PBEsol ΔSCF on r2SCAN geometries run on m-HfO2(010) with TiN(001) top and bottom electrodes, added Al atom (bonded to 5 O at 1.77 to 2.02 Å; 3.3 Å into the monoclinic HfO2(010) from the electrode's outer plane) at Al on Hf's site (3.3 Å into the monoclinic HfO2(010) from the electrode's outer plane) in a stack (remark: atoms' shifts narrowly missed their lab check; one small model of the interface; the stack has a lower, rebuilt form; the oxide's binding energies are probably too high) finished: Al 2p core-electron binding energy (CEBE) from the Fermi level, with one-line calibration to experiment = 75.10 eV
r2SCAN ΔSCF on HSE06 geometries run on SiO2 film on Si3N4, added Al atom (bonded to 3 N at 1.75 to 1.81 Å; 1.8 Å into the amorphous Si3N4 from the interface) at a Si dangling bond (backed by three N) with Al in place of the Si (charge 0; 1.8 Å into the amorphous Si3N4 from the interface) in a stack (remark: atoms' shifts narrowly missed their lab check; one small model of the interface) finished: Al 2p BE vs. amorphous Si3N4 VBM (calibrated to one measured line) = 73.72 eV